Calculated properties

Crystal; Method; Remark; Dissociation energy at 0 K [eV]
formation of the Br⁺ fragment ion from gaseous SiBr₃I⁺ by neutral loss of SiBr₂I; ωB97M-V//ωB97X-D3(BJ); not checked against measurements; 5.74